compound & space group & method & remark & result \\
\hline
Ba$_2$Au & P-3m1 & r²SCAN & - & density of states within about 0.2 eV of the Fermi level 0.828 states/eV per atom; mean Fermi velocity 4.300 10⁵ m/s; Drude plasma energy (mean over directions) 2.996 eV; Drude plasma energy (in the basal plane) 2.910 eV; Drude plasma energy (along c) 3.159 eV; resistivity times mean free path, ρλ (mean over directions) 25.76 10⁻¹⁶ Ω m² \\
La2Rh & R-3m & rMGGAC & - & density of states within about 0.2 eV of the Fermi level 1.038 states/eV per atom; mean Fermi velocity 3.401 10⁵ m/s \\
NiAu$_4$In & P4/mmm & r²SCAN & doubtful & density of states within about 0.2 eV of the Fermi level 0.454 states/eV per atom \\
Zr$_2$TaN$_3$ & Immm & revTPSS & - & density of states within about 0.2 eV of the Fermi level 0.357 states/eV per atom \\
GeSnS$_3$Te & P3m1 & rev-vdW-DF2 & - & density of states within about 0.2 eV of the Fermi level 0.383 states/eV per atom \\
ZrIrPdAl & F-43m & r²SCAN+D3(BJ)-ATM & - & density of states within about 0.2 eV of the Fermi level 0.523 states/eV per atom; mean Fermi velocity 4.842 10⁵ m/s; Drude plasma energy (mean over directions) 4.691 eV; resistivity times mean free path, ρλ (mean over directions) 12.01 10⁻¹⁶ Ω m² \\
MgYNiCu & F-43m & SCAN & - & density of states within about 0.2 eV of the Fermi level 0.648 states/eV per atom; mean Fermi velocity 5.718 10⁵ m/s \\
Pt$_2$PdGa & P4/mmm & WC & - & density of states within about 0.2 eV of the Fermi level 0.515 states/eV per atom; mean Fermi velocity 6.265 10⁵ m/s \\